First-principles data

At the r²SCAN+rVV10 level, Fm-3m Au(110) on P-3m1 CaMg2N2(10-11), fit 3 shows a shortest distance across of 2.13 Å and an interface dipole of 2.44 eV.

According to a dielectric-dependent hybrid + SOC, BiGaO3/KTaO3, strained to KTaO3 (001) (remark: this method failed a lab check: barrier for electrons) has an electron barrier from the first layer into the second of -0.169 eV.

At the r²SCAN+rVV10 with HSE06 band edges level, Fm-3m LaP(100) on Fm-3m CaO(100) shows a valence offset (film less substrate) of 2.39 eV and a conduction offset (film less substrate) of -2.85 eV.

According to r²SCAN+rVV10 with HSE06 band edges, Fm-3m Rh(100) on Pnma CaZrO3(010), fit 2 (remark: this method failed a lab check: a barrier's change between two metals on one substrate) has an electron barrier of 2.61 eV and a hole barrier of 3.03 eV.

According to r²SCAN+rVV10, orthorhombic Ag2SO4 (001) on hexagonal WSe2 (0001) has a work of separation of 0.445 J/m², a shortest distance across of 3.03 Å and an interface dipole of 0.795 eV.

According to r²SCAN+rVV10, cubic ZrB12 (111) on rhombohedral TlSbTe2 (0001) (remark: this method failed a lab check: work of separation) has a work of separation of 0.615 J/m².

At the DFT-r2SCAN level, ScFe2Si2 in Pbcm shows a net magnetic moment of 0.00 μB/atom.

According to r²SCAN+rVV10 with HSE06 band edges, cubic MgTe2 (110) on cubic GaAs (110) has a valence offset (film less substrate) of -0.324 eV and a conduction offset (film less substrate) of 0.113 eV.

According to r²SCAN+rVV10, Fddd TiGe2(111) on P63/mmc NiAs(10-10) has a work of separation of 1.86 J/m², a shortest distance across of 2.35 Å and a contact potential of -0.600 eV.

At the r²SCAN+rVV10 with HSE06 band edges level, HfS3 on HfSeS shows an electron barrier from the lower sheet into the upper of 0.0872 eV.

At the r²SCAN+rVV10 level, Fd-3m PrMg2(100) on I-42m Cu2ZnSiTe4(001) shows a shortest distance across of 2.70 Å and an interface dipole of -1.37 eV.

According to r²SCAN+rVV10, a LaOBr/Mo0.75W0.25Te2 van der Waals heterostructure has a binding energy of 12.7 meV/Å², a spacing of 3.71 Å and an interface dipole of -0.0742 eV.

According to r²SCAN+rVV10, Fm-3m VN(100) on Fm-3m Ir(100) has a work of separation of 3.74 J/m², a shortest distance across of 2.05 Å and a contact potential of -2.13 eV.

According to r²SCAN+rVV10, tetragonal Sn (101) on trigonal La2O3 (01-11), fit 2 has a shortest distance across of 2.16 Å and an interface dipole of 1.68 eV.

According to r²SCAN+rVV10 with HSE06 band edges, tetragonal TmOI (001) on palmierite-type Sr3V2O8 (01-12) (remark: 4f levels left out) has a valence offset (film less substrate) of 0.885 eV and a conduction offset (film less substrate) of -0.335 eV.

At the DFT-r2SCAN level, Zr2Nb2C3 in C2/m shows a bulk modulus of 206 GPa.

According to r²SCAN+rVV10 with HSE06 band edges, cubic SrTiO3 (110) on tetragonal PdS (101), fit 2 has a valence offset (film less substrate) of -2.09 eV and a conduction offset (film less substrate) of 0.364 eV.

At the r²SCAN+rVV10 with HSE06 band edges level, orthorhombic ZnSiN2 (010) on orthorhombic Si2N2O (110) shows a valence offset (film less substrate) of 0.743 eV and a conduction offset (film less substrate) of -1.03 eV.

According to r²SCAN+rVV10 with HSE06 band edges, cubic BAs (110) on NaCl-type TbN (100), fit 2 (remark: 4f levels left out) has a valence offset (film less substrate) of -0.627 eV and a conduction offset (film less substrate) of 0.398 eV.

At the r²SCAN+rVV10 with HSE06 band edges level, B1 MgO (100) on cubic AlAs (100), fit 2 shows a valence offset (film less substrate) of -2.93 eV and a conduction offset (film less substrate) of 1.78 eV.

According to r²SCAN+rVV10, a MgPSe3/ZnPS3 van der Waals heterostructure has a binding energy of 12.8 meV/Å², a spacing of 3.56 Å and an interface dipole of 0.0111 eV.

At the r²SCAN with hybrid band edges level, the amorphous Sc0.6Sn0.4O1.7/4H-SiC heterojunction (remark: a learned potential made the glass; this method failed a lab check: barrier for electrons) shows an electron barrier of -0.397 eV.

At the r²SCAN+rVV10 with HSE06 band edges level, body-centered cubic Nb (110) deposited on cubic LaP (100) (remark: this method failed a lab check: a barrier's change between two metals on one substrate) shows an electron barrier of -0.500 eV and a hole barrier of 0.574 eV.

According to a dielectric-dependent hybrid + SOC, β-(Al0.375Ga0.625)2O3/β-(In0.125Ga0.875)2O3, strained to β-Ga2O3 (−201) has an electron barrier from the first layer into the second of -0.618 eV, a calculated first layer's gap of 5.73 eV and a calculated second layer's gap of 4.87 eV.

At the r²SCAN+rVV10 level, tetragonal TiAlN2 (001) [rock salt (100)] on tetragonal AgAlSe2 (103) shows a shortest distance across of 2.45 Å and an interface dipole of -3.27 eV.

At the r²SCAN+rVV10 level, cubic PtAl (110) on cubic LuPd (110) shows a work of separation of 3.31 J/m², a shortest distance across of 2.42 Å and a contact potential of 1.22 eV.

At the r²SCAN+rVV10 with HSE06 band edges level, cubic ZrN (100) deposited on monoclinic LuNbO4 (010) (remark: this method failed a lab check: a barrier's change between two metals on one substrate) shows an electron barrier of 0.636 eV and a hole barrier of 4.57 eV.

At the r²SCAN+rVV10 level, Ia-3 Gd2O3(110) on Fm-3m Cs2TeCl6(110) shows a work of separation of 0.312 J/m², a shortest distance across of 2.79 Å and an interface dipole of -0.706 eV.

According to r²SCAN+rVV10, cubic K2PdCl6 (111) on hexagonal ZnO (0001)B, fit 2 has a work of separation of 0.880 J/m² and a shortest distance across of 2.41 Å.

According to r²SCAN+rVV10, zinc-blende BN (110) on orthorhombic Bi2S3 (100), fit 2 has a work of separation of 0.397 J/m², a shortest distance across of 2.15 Å and an interface dipole of 0.879 eV.

At the r²SCAN+rVV10 with HSE06 band edges level, ZrSeS on antimonene (remark: unreliable, as it has next to no gap) shows an electron barrier from the lower sheet into the upper of -1.27 eV.

At the r²SCAN+rVV10 with HSE06 band edges level, hexagonal PbI2 (0001) [4H polytype] on rhombohedral RbSmS2 (0001), fit 2 (remark: 4f levels left out) shows a valence offset (film less substrate) of -2.16 eV and a conduction offset (film less substrate) of -3.05 eV.